DFT results

When AlIn₃Sb₂Bi₂ [No. 42] is calculated with DFT-LDA (remark: doubtful: it includes the strain energy of another functional's geometry), the mixing enthalpy with respect to P4̄m2 In₂SbBi and P4̄m2 Al₂SbBi is 2.741 meV atom⁻¹.